[DFT-LDA] rutile TiO2 with 2 Ga for Ti and 1 O vacancy in 16 formula units, lowest arrangement found, stress-free, space group Cm, the ideal rutile cell's axes a ≤ b, single domain at 0 K and fixed strain (remark: the same calculation in r2SCAN+rVV10 missed its lab check; functionals disagree on how polar it is; the cell is polar, so this may be a frozen ferroelectric's response; undoped rutile TiO2 comes out much too soft): average static dielectric constant = 191, ε_s along a = 112, total (electronic + ionic) dielectric constant along b = 112, total (ionic + electronic) dielectric constant in the c direction = 347
[r2SCAN meta-GGA] monoclinic (P21/c) Hf0.5Zr0.5O2 with Ca on 6.25% of the cation sites and W on 6.25% of the cation sites, stress-free, one quasi-random Hf14Zr14Ca2W2O64 cell: mean static dielectric constant at fixed strain = 20.3, lowest principal static dielectric constant at constant strain = 16.5, intermediate principal clamped static permittivity ε^S = 21.5, maximum principal value of the clamped static dielectric tensor (constant strain) = 22.9
[DFT-LDA] polar orthorhombic (space group No. 29) Hf0.5Zr0.5O2 co-substituted with Gd (6.25% of cation sites) and Ce (3.12% of cation sites) plus compensating O-site vacancies (1.56% of O sites), 0 GPa, Zr15Hf14Gd2CeO63 quasirandom supercell, single configuration: mean static dielectric constant at fixed strain = 24.1, static relative permittivity ε_r along the long axis a at constant strain = 20.9, static dielectric constant along b at fixed strain = 25.4, polar-axis (c) static dielectric constant, strain-clamped = 25.9
[DFT-LDA] polar orthorhombic (Pca21) ZrO2 with Y on 6.25% of the cation sites and compensating vacancies on 1.56% of the O sites, (001) film at +2% biaxial strain, one quasi-random Zr30Y2O63 cell (remark: not checked against measurements): mean static dielectric constant at fixed strain = 26.7, static dielectric constant normal to the film at fixed strain = 28.2, mean optical dielectric constant = 5.40, static relative permittivity ε_r along the long axis a at constant strain = 22.5, static dielectric constant along b at fixed strain = 29.5, polar-axis (c) static dielectric constant, strain-clamped = 28.2